Q: What does PBEsol+DMFT give for FePt2V (space group Pmmn)?
A: The largest lasting moment of a d shell in the paramagnet is 1.762 μB and the largest instantaneous moment of a d shell is 2.343 μB.